Simulation summary

crystal, space group, case, theory, remark, formation energy with the Fermi level at midgap [eV]
silver indium tungsten oxide (AgInW₂O₈), P2/c, "In antisite on the W site, under the most favorable growth conditions for the defect", r2SCAN with HSE06 band edges, further charges may be stable, 2.62
BaNiO2, Cmcm, "Pr on Ba's site, in the growth that favours it most", r2SCAN with HSE06 band edges, further charges may be stable, 1.15
tetragonal O₄TaY, I4₁/a, "Ta antisite on the Y site, under the most favorable growth conditions for the defect", r2SCAN with HSE06 band edges, further charges may be stable, -0.82
wurtzite OZn, P6₃mc, "Hf substituting for Zn, under the most favorable growth conditions for the defect", r2SCAN with HSE06 band edges, further charges may be stable, -0.73